[r2SCAN] CoNiGe2 (Pmn21), (010) surface, 10.6 Å film: near-Fermi-level density of states (DOS, window half-width ≈ 0.2 eV) = 0.729 states/eV per atom
[rev-vdW-DF2] MgRh2Bi4 (R-3m): near-Fermi-level density of states (DOS, window half-width ≈ 0.2 eV) = 0.497 states/eV per atom
[r2SCAN] Al3Co4Fe (P4/mmm, #123): near-Fermi-level density of states (DOS, window half-width ≈ 0.2 eV) = 0.246 states/eV per atom, spin polarisation near the Fermi level = 42.43 %, Hill-averaged shear modulus GH = 128.8 GPa, VRH Young's modulus = 315.5 GPa, elastic stiffness coefficient c11 = 331.6 GPa, elastic stiffness coefficient c12 = 116.2 GPa
[r2SCAN] In5Ti2, (100)-oriented film, about 10 Å thick, with Cd for the outermost In (remark: doubtful): near-Fermi-level density of states (DOS, window half-width ≈ 0.2 eV) = 0.662 states/eV per atom
[LDA] CaRhSb2 (P4/nmm), (100) surface, 10.8 Å film (remark: doubtful): near-Fermi-level density of states (DOS, window half-width ≈ 0.2 eV) = 0.508 states/eV per atom
[LDA] NiInO3 (001) (Pnma, #62), 7.6 Å film: near-Fermi-level density of states (DOS, window half-width ≈ 0.2 eV) = 0.480 states/eV per atom, spin polarisation near the Fermi level = -21.83 %, maximum atom-resolved spin moment = 0.597 μ_B
[r2SCAN] BiNbZr3, (001)-oriented film, about 11 Å thick (on the ordered crystal's own axes), with As for the outermost Bi: near-Fermi-level density of states (DOS, window half-width ≈ 0.2 eV) = 1.037 states/eV per atom
[r2SCAN] Pd3Pt3Rh (10-11) (R-3, #148), 11.4 Å film: near-Fermi-level density of states (DOS, window half-width ≈ 0.2 eV) = 1.819 states/eV per atom
[PBEsol] VLaN2 (10-10) (P3_121, #152), 16.0 Å film: near-Fermi-level density of states (DOS, window half-width ≈ 0.2 eV) = 0.578 states/eV per atom, spin polarisation near the Fermi level = -0.85 %
[PBEsol] AlTiLaGe2 (I-4m2, #119): near-Fermi-level density of states (DOS, window half-width ≈ 0.2 eV) = 0.705 states/eV per atom, Hill-averaged shear modulus GH = 51.45 GPa, VRH Young's modulus = 130.3 GPa, elastic stiffness coefficient c11 = 149.6 GPa, elastic stiffness coefficient c12 = 77.85 GPa, elastic stiffness coefficient c13 = 58.54 GPa
[r2SCAN] Al4Co2Ru3Ta (010) (Amm2, #38), 8.4 Å film: near-Fermi-level density of states (DOS, window half-width ≈ 0.2 eV) = 0.494 states/eV per atom, spin polarisation near the Fermi level = 7.82 %, maximum atom-resolved spin moment = 1.554 μ_B
[r2SCAN] In3Pt2Y2 (100) (C2/m, #12), 9.5 Å film: near-Fermi-level density of states (DOS, window half-width ≈ 0.2 eV) = 0.615 states/eV per atom